First-principles data

Crystal & Symmetry & Theory & Result \\
\hline
NaEuPS$_4$ & No. 11 & r2SCAN & site moments (Eu) 6.84 μB \\
Ni$_2$Rh$_7$Ir$_2$ & No. 2 & r2SCAN & site moments (Ni) 0.69 μB; site moments (Ir) 0.09 μB \\
FePd$_6$Al & No. 65 & r2SCAN & site moments (Fe) 3.54 μB \\
Sc$_3$PdN & No. 63 & r2SCAN & site moments (Pd) 0.03 μB \\
Ra2CoReO6 & Fm-3m & r2SCAN+U & site moments (Co) 2.61 μB; site moments (Re) -0.40 μB \\
NaPu2Te3 & Immm & r2SCAN+rVV10 & site moments (Pu) 5.24 μB \\
CoFeCm$_2$O$_6$ & No. 14 & r2SCAN+U & site moments (Co) -0.16 μB; site moments (Fe) -3.91 μB; site moments (Cm) 6.38 μB \\
Rb$_2$U$_3$NpO$_{12}$ & No. 166 & r2SCAN & site moments (U) 0.60 μB; site moments (Np) -1.03 μB \\
CaNiIr & No. 74 & r2SCAN & site moments (Ni) 0.15 μB; site moments (Ir) 0.09 μB \\
ScNi7 & Fm-3m & r2SCAN & site moments (Sc) -0.13 μB \\
Ca$_2$FeNpO$_6$ & No. 2 & r2SCAN+U & site moments (Fe) 3.34 μB; site moments (Np) 1.12 μB \\
Cs$_3$Rb$_2$PuO$_6$ & No. 12 & r2SCAN & site moments (Pu) 1.21 μB \\